Computed values

At the r2SCAN+U+rVV10 shifted to the HSE06 gap level, trigonal KSrVCl₆ (P3̄1c, #163) shows an onset of direct absorption at 1 per μm of 3.18 eV, a calculated onset above band gap of 0.11 eV, an onset of direct absorption at 10 per μm of 4.58 eV, a direct absorption at 589 nm of 0.00 per μm and an efficiency of an ideal solar cell 0.5 μm thick by direct absorption of 0.8 %.
At the r2SCAN shifted to the HSE06 gap level, post-aragonite SrCO3 (Pmmn) shows an onset of direct absorption at 1 per μm of 7.18 eV, a calculated onset above band gap of 0.58 eV, an onset of direct absorption at 10 per μm of 7.75 eV, a direct absorption at 589 nm of 0.00 per μm and an efficiency of an ideal solar cell 0.5 μm thick by direct absorption of 0.0 %.
According to r2SCAN shifted to the HSE06 gap, monoclinic Sr₂Cd(BO₃)₂ (C2/m, #12) has an onset of direct absorption at 1 per μm of 5.82 eV, a calculated onset above band gap of 0.87 eV, an onset of direct absorption at 10 per μm of 6.88 eV, a direct absorption at 589 nm of 0.00 per μm and an efficiency of an ideal solar cell 0.5 μm thick by direct absorption of 0.0 %.
At the r2SCAN+rVV10 shifted to the HSE06 gap level, rhombohedral LuOCl (R3̄m, #166) shows an onset of direct absorption at 1 per μm of 6.47 eV, a calculated onset above band gap of 0.41 eV, an onset of direct absorption at 10 per μm of 6.89 eV, a direct absorption at 589 nm of 0.00 per μm and an efficiency of an ideal solar cell 0.5 μm thick by direct absorption of 0.0 %.
According to r2SCAN+rVV10 shifted to the HSE06 gap, rhombohedral AcHBrCl (R3m, #160) has an onset of direct absorption at 1 per μm of 5.76 eV, a calculated onset above band gap of 0.25 eV, an onset of direct absorption at 10 per μm of 5.91 eV, a direct absorption at 589 nm of 0.00 per μm and an efficiency of an ideal solar cell 0.5 μm thick by direct absorption of 0.0 %.
According to r2SCAN+rVV10 shifted to the HSE06 gap, rhombohedral Cs₂LiScBr₆ (R3̄m, #166) has an onset of direct absorption at 1 per μm of 4.61 eV, a calculated onset above band gap of 0.19 eV, an onset of direct absorption at 10 per μm of 4.75 eV, a direct absorption at 589 nm of 0.00 per μm and an efficiency of an ideal solar cell 0.5 μm thick by direct absorption of 0.0 %.
At the r2SCAN+rVV10 shifted to the HSE06 gap level, monoclinic C₁₃H₁₄BrNO (P2₁, #4) shows an onset of direct absorption at 1 per μm of 4.33 eV, a calculated onset above band gap of 0.00 eV, an onset of direct absorption at 10 per μm of 4.50 eV, a direct absorption at 589 nm of 0.00 per μm and an efficiency of an ideal solar cell 0.5 μm thick by direct absorption of 0.0 %.
According to r2SCAN+rVV10 shifted to the HSE06 gap, rhombohedral Na₃AuTe₂ (R3̄c, #167) has an onset of direct absorption at 1 per μm of 3.21 eV, a calculated onset above band gap of 0.44 eV, an onset of direct absorption at 10 per μm of 3.59 eV, a direct absorption at 589 nm of 0.00 per μm and an efficiency of an ideal solar cell 0.5 μm thick by direct absorption of 2.3 %.
At the r2SCAN shifted to the HSE06 gap level, orthorhombic CsTiON (Pca2₁, #29) shows an onset of direct absorption at 1 per μm of 4.04 eV, a calculated onset above band gap of 0.43 eV, an onset of direct absorption at 10 per μm of 4.39 eV, a direct absorption at 589 nm of 0.00 per μm and an efficiency of an ideal solar cell 0.5 μm thick by direct absorption of 0.1 %.
According to r2SCAN+U shifted to the HSE06 gap, rhombohedral Na₄GaCr₃O₈ (R3̄m, #166) has an onset of direct absorption at 1 per μm of 5.22 eV, a calculated onset above band gap of 0.28 eV, an onset of direct absorption at 10 per μm of 5.49 eV, a direct absorption at 589 nm of 0.00 per μm and an efficiency of an ideal solar cell 0.5 μm thick by direct absorption of 0.0 %.
At the r2SCAN shifted to the HSE06 gap level, rhombohedral CaSiF₆ (R3̄, #148) shows an onset of direct absorption at 1 per μm of 10.73 eV, a calculated onset above band gap of 0.57 eV, an onset of direct absorption at 10 per μm of 11.17 eV, a direct absorption at 589 nm of 0.00 per μm and an efficiency of an ideal solar cell 0.5 μm thick by direct absorption of 0.0 %.
According to r2SCAN+rVV10 shifted to the HSE06 gap, triclinic C₁₂H₁₂N₄O₃ (P1̄, #2) has an onset of direct absorption at 1 per μm of 3.00 eV, a calculated onset above band gap of 0.15 eV, an onset of direct absorption at 10 per μm of 3.28 eV, a direct absorption at 589 nm of 0.00 per μm and an efficiency of an ideal solar cell 0.5 μm thick by direct absorption of 4.4 %.
According to r2SCAN+rVV10 shifted to the HSE06 gap, LiI (P63/mmc) has an onset of direct absorption at 1 per μm of 5.41 eV, a calculated onset above band gap of 0.04 eV, an onset of direct absorption at 10 per μm of 5.79 eV, a direct absorption at 589 nm of 0.00 per μm and an efficiency of an ideal solar cell 0.5 μm thick by direct absorption of 0.0 %.
At the r2SCAN shifted to the HSE06 gap level, hexagonal Rb₂TiF₆ (P6₃mc, #186) shows an onset of direct absorption at 1 per μm of 7.27 eV, a calculated onset above band gap of 0.01 eV, an onset of direct absorption at 10 per μm of 7.58 eV, a direct absorption at 589 nm of 0.00 per μm and an efficiency of an ideal solar cell 0.5 μm thick by direct absorption of 0.0 %.
At the r2SCAN+rVV10 shifted to the HSE06 gap level, monoclinic K₂N₂Se (C2/c, #15) shows an onset of direct absorption at 1 per μm of 2.86 eV, a calculated onset above band gap of 0.09 eV, an onset of direct absorption at 10 per μm of 2.90 eV, a direct absorption at 589 nm of 0.00 per μm and an efficiency of an ideal solar cell 0.5 μm thick by direct absorption of 6.0 %.
According to r2SCAN+rVV10 shifted to the HSE06 gap, monoclinic In₂GaF₅ (C2/c, #15) has an onset of direct absorption at 1 per μm of 3.24 eV, a calculated onset above band gap of 0.33 eV, an onset of direct absorption at 10 per μm of 3.59 eV, a direct absorption at 589 nm of 0.00 per μm and an efficiency of an ideal solar cell 0.5 μm thick by direct absorption of 2.2 %.